Computed values

With r2SCAN meta-GGA, we obtain for ordered Hf0.25Zr0.5Ti0.25N (P2/m) a heat of formation of -1.9 eV/atom. Calculations on Ag4MnSe4 (I-42m) with r2SCAN meta-GGA yield a heat of formation of -0.2 eV/atom. With r2SCAN meta-GGA, we obtain for Ca7Ga3N2 (Cmmm) a heat of formation of -0.7 eV/atom. With r2SCAN+U, we obtain for CdNiPuO6 (C2/c) a heat of formation of -1.6 eV/atom. With r2SCAN+rVV10, we obtain for IrNb15S32 (P1) a heat of formation of -1.1 eV/atom. With r2SCAN meta-GGA, we obtain for FePd4In (C2/m) a heat of formation of -0.3 eV/atom. With r2SCAN meta-GGA, we obtain for Cr2Sb3 (C2/m) a heat of formation of 0.0 eV/atom. With r2SCAN meta-GGA, we obtain for Ni2Rh3Pt8 (P-1) a heat of formation of 0.0 eV/atom. With r2SCAN+U, we obtain for CuNi2F6 (P42/mnm) a heat of formation of -2.1 eV/atom. Calculations on La2MnAl3 (R-3m) with r2SCAN meta-GGA yield a heat of formation of -0.4 eV/atom. With r2SCAN meta-GGA, we obtain for CoZr4S8 (C2/m) a heat of formation of -1.6 eV/atom. With r2SCAN+U, we obtain for Ba2CaNpO6 (P21/c) a heat of formation of -3.3 eV/atom. Measurements on Ba2CaNpO6 (phase not stated) find a formation enthalpy of -3159.3 kJ/mol (298.15 K). Calculations on MnCoPtAl (F-43m) with r2SCAN meta-GGA yield a heat of formation of -0.7 eV/atom. With r2SCAN meta-GGA, we obtain for Ca2PdAuN (P4/mmm) a heat of formation of -0.7 eV/atom. With r2SCAN+rVV10, we obtain for SnSiSe3 (P-31m) a heat of formation of -0.4 eV/atom. Calculations on Sr2PtAl7 (P-4m2) with r2SCAN meta-GGA yield a heat of formation of -0.4 eV/atom.